Calculated properties

[HSE06 on r2SCAN geometries] a-InGaZnO4 (cooling rate 3 K/ps), Ga atom (bonded to 5 O; to 4 O without the defect; 2.66 Å from the defect) at interstitial H (charge -1; as a hydroxyl; nearest metals Zn at 2.5 Å, Zn at 2.6 Å, Ga at 2.7 Å, Zn at 2.8 Å and Ga at 3.2 Å) (remark: such values missed their lab check; a learned potential made the glass; metals trap two of the electrons, and in HSE06 such forms are almost never as stable as charge +1; includes a lasting rearrangement of the glass): gallium-71 quadrupolar coupling C_Q = -6.2 MHz